First-principles data

The (101) surface of tetragonal TbNi₂B₂C in I4/mmm (top layer Ni, then B) was studied in r2SCAN, where its work function φ equals 4.86 eV.